First-principles data

At the hybrid DFT (HSE06) level, Si replacing In in Mg2Ni3In3 [#193] (1/12 substitution) (remark: doubtful: it includes the strain energy of another functional's geometry) shows a ΔE_sub of -0.2 eV.

At the optB88-vdW level, CaCu3 [#166] shows an average volume per atom of 18 Å^3/atom.